Q: What does DFT-PBEsol give for Hf on the Co site in L10 CoPt [P4/mmm, no. 123] (1 in 16)?
A: The substitution energy E_sub is -2.4 eV.

Q: What does r2SCAN+SOC give for Hf substituting for Zr in Zr3TiWSi3 [P-6c2] (1 in 12)?
A: The substitution energy E_sub is 0.1 eV.

Task: estimate the r2SCAN+D3(BJ) result for Zr on the Zn site in stannite Cu₂ZnSiTe₄ [I4̄2m, no. 121] (1 in 5).
Answer: substitution energy E_sub 0.6 eV

Q: What does HSE06+D3(BJ) give for As on the Te site (site 3 of 4) in Mo₃VS₄Te₄ [Pm, no. 6] (1 in 8) (remark: doubtful: the cell isn't fully relaxed)?
A: The substitution energy E_sub is 0.6 eV.